Relaxed structures from a DFT study of the aqueous cleavage of the Si-N bond of Si(NH2)(OH)2-N(SiH3)2 (a cluster model of silicon nitride) by two HF; 3 further explicit waters, its parts already together

They can include metastable forms and fragments. Learned potentials proposed many of the starting structures.

The reactants' complex (2 F, 18 H, 2 N, 5 O and 3 Si atoms, singlet), relaxed in B3LYP-D4 in a continuum of water:
30
pbc="F F F"
N 1.163 -0.074 -0.399
Si -0.59 0.417 -0.545
O -0.595 1.887 -1.211
O -1.188 0.339 0.951
N -1.385 -0.689 -1.569
Si -2.441 -1.898 -0.858
Si -1.208 -0.585 -3.311
F 2.077 1.254 3.304
F 2.435 1.841 1.108
O 0.181 -0.6 3.008
O 1.206 -2.432 1.195
O 0.943 3.703 -0.048
H 1.259 -0.997 0.09
H 1.716 0.623 0.157
H -0.035 2.619 -0.812
H -0.696 -0.012 1.747
H -1.707 -2.724 0.13
H -3.612 -1.28 -0.193
H -2.917 -2.758 -1.967
H 0.073 0.1 -3.608
H -2.321 0.176 -3.929
H -1.189 -1.95 -3.884
H 1.628 -0.163 -1.31
H 2.252 1.541 2.29
H -0.3 -0.783 3.83
H 0.875 0.067 3.233
H 0.483 -3.011 0.907
H 0.832 -1.921 1.948
H 1.484 4.209 -0.674
H 1.576 3.102 0.42

The products' complex (2 F, 18 H, 2 N, 5 O and 3 Si atoms, singlet), relaxed in B3LYP-D4 in a continuum of water:
30
pbc="F F F"
N -2.47 0.779 -1.558
Si -2.351 -0.502 -0.089
O -1.859 -1.602 -1.231
O -1.366 0.586 0.67
N 1.49 -0.707 -0.377
Si 1.705 -2.301 0.246
Si 1.814 -0.072 -1.948
F -2.298 -1.622 1.177
F -3.966 -0.296 0.105
O -0.008 0.148 2.947
O 0.364 2.558 -0.063
O 2.026 1.726 1.973
H -3.109 0.467 -2.296
H -2.803 1.697 -1.247
H -1.63 -2.474 -0.876
H 0.305 -0.757 3.098
H 2.09 -2.238 1.679
H 2.776 -2.969 -0.534
H 0.479 -3.143 0.158
H 2.732 1.096 -1.904
H 2.451 -1.151 -2.743
H 0.574 0.369 -2.642
H -0.029 3.426 0.107
H -1.559 0.93 -2.003
H -0.348 1.904 0.142
H 0.793 0.658 2.667
H -0.961 0.324 1.539
H 0.949 -0.087 0.228
H 1.501 2.082 1.214
H 2.706 1.171 1.56

An intermediate (2 F, 18 H, 2 N, 5 O and 3 Si atoms, singlet), relaxed in B3LYP-D4 in a continuum of water:
30
pbc="F F F"
N -0.414 1.435 -0.604
Si -0.069 -0.54 -0.442
O 1.525 -0.082 -0.74
O -0.685 -0.523 1.104
N -1.126 -0.899 -1.785
Si -0.684 -2.231 -2.826
Si -2.687 -0.187 -2.066
F -0.904 1.868 2.394
F 0.401 -2.173 -0.265
O 1.347 1.503 3.046
O 1.157 -1.201 3.056
O 2.781 1.849 0.802
H -0.185 1.767 -1.546
H -1.371 1.739 -0.401
H 2.137 -0.832 -0.777
H -0.932 0.334 1.511
H -1.101 -3.559 -2.309
H 0.774 -2.243 -3.085
H -1.387 -2.021 -4.12
H -3.2 0.403 -0.804
H -3.633 -1.231 -2.532
H -2.647 0.89 -3.09
H 0.181 1.97 0.037
H 0.117 1.743 2.702
H 1.921 1.667 2.245
H 1.368 0.516 3.173
H 0.743 -1.614 3.829
H 0.442 -1.133 2.381
H 3.721 1.632 0.9
H 2.411 1.15 0.213

An intermediate (2 F, 18 H, 2 N, 5 O and 3 Si atoms, singlet), relaxed in B3LYP-D4 in a continuum of water:
30
pbc="F F F"
N -0.923 -0.803 0.409
Si 0.374 0.328 -0.542
O 0.739 1.053 0.987
O 1.691 -1.036 -0.111
N -0.936 1.499 -0.986
Si -1.76 1.318 -2.49
Si -1.274 2.786 0.111
F 1.632 1.132 -1.338
F 0.082 -0.643 -1.918
O 1.74 -1.991 2.363
O 0.388 0.101 3.468
O 1.563 -3.077 -1.854
H -1.439 -0.263 1.11
H -0.521 -1.607 0.899
H 1.543 1.59 0.973
H 1.724 -1.39 0.828
H -2.729 2.434 -2.658
H -2.548 0.057 -2.582
H -0.858 1.358 -3.673
H -2.354 3.633 -0.469
H -0.124 3.695 0.362
H -1.778 2.321 1.432
H 0.448 0.52 2.567
H -1.618 -1.173 -0.244
H 1.714 -1.818 -0.727
H 0.972 -2.585 -2.449
H -0.558 -0.035 3.623
H 1.244 -2.823 2.413
H 2.361 -3.246 -2.379
H 1.205 -1.333 2.876

An intermediate (2 F, 18 H, 2 N, 5 O and 3 Si atoms, singlet), relaxed in B3LYP-D4 in a continuum of water:
30
pbc="F F F"
N 0.88 1.024 -0.734
Si -0.214 -0.545 -0.507
O 0.657 -1.137 0.741
O -1.606 0.288 -0.315
N -1.285 -2.239 -0.486
Si -2.203 -2.545 -2.018
Si -0.328 -3.678 0.071
F 0.235 -0.986 -2.025
F 0.823 2.612 1.578
O 2.456 4.404 0.572
O 2.056 0.459 2.357
O -1.603 2.79 0.65
H 1.857 0.78 -0.929
H 0.566 1.594 -1.527
H 1.249 -0.559 1.301
H -1.599 1.246 -0.041
H -2.597 -1.259 -2.62
H -3.393 -3.346 -1.659
H -1.305 -3.316 -2.901
H 0.986 -3.652 -0.593
H -0.26 -3.684 1.541
H -1.087 -4.865 -0.396
H 2.993 0.567 2.136
H 0.889 1.649 0.099
H 1.839 3.748 0.99
H 2.65 5.044 1.271
H 1.632 1.336 2.143
H -1.981 -2.051 0.249
H -0.695 2.82 1.06
H -1.61 3.501 -0.009

An intermediate (2 F, 18 H, 2 N, 5 O and 3 Si atoms, singlet), relaxed in B3LYP-D4 in a continuum of water:
30
pbc="F F F"
N -0.708 1.079 2.535
Si -0.034 0.998 0.661
O 0.561 1.108 -1.005
O -1.535 0.177 0.141
N 0.723 -0.636 1.023
Si 2.432 -0.713 1.224
Si -0.256 -2.036 1.245
F -0.848 2.515 0.499
F 1.351 1.824 1.25
O -1.736 -0.7 -2.159
O 0.808 -1.156 -2.418
O -1.234 1.74 -2.917
H -0.024 0.686 3.186
H -1.58 0.562 2.678
H 1.359 1.652 -1.057
H -1.672 -0.372 -1.125
H 3.174 -0.002 0.151
H 2.874 -2.135 1.167
H 2.925 -0.183 2.526
H -0.854 -2.59 0.001
H -1.369 -1.827 2.212
H 0.585 -3.125 1.816
H 0.88 -0.356 -1.826
H -0.885 2.044 2.825
H -2.325 0.725 0.261
H -0.512 1.647 -2.235
H 1.193 -1.892 -1.921
H -1.702 0.19 -2.641
H -0.779 1.858 -3.765
H -0.811 -1.08 -2.334

An intermediate (2 F, 18 H, 2 N, 5 O and 3 Si atoms, singlet), relaxed in B3LYP-D4 in a continuum of water:
30
pbc="F F F"
N -0.861 2.65 1.179
Si -0.119 0.877 0.876
O 0.445 1.303 -0.701
O -1.6 0.331 0.178
N 0.713 -0.942 0.755
Si 2.51 -0.933 0.886
Si -0.08 -2.185 1.789
F -0.65 0.445 2.447
F 1.348 1.431 1.576
O -1.926 -0.618 -2.325
O 0.398 -1.988 -1.924
O -0.781 1.85 -3.045
H -0.166 3.31 1.541
H -1.634 2.637 1.851
H 1.328 1.695 -0.701
H -1.873 -0.31 -1.382
H 3.08 0.049 -0.054
H 2.957 -2.292 0.494
H 2.905 -0.692 2.286
H 0.346 -3.502 1.258
H -1.547 -2.08 1.694
H 0.41 -2.043 3.173
H 0.533 -1.252 -0.228
H -1.228 3.05 0.31
H -2.241 0.004 0.823
H -0.31 1.687 -2.185
H 0.213 -2.938 -1.877
H -1.618 0.174 -2.815
H -0.083 1.85 -3.717
H -0.469 -1.566 -2.161
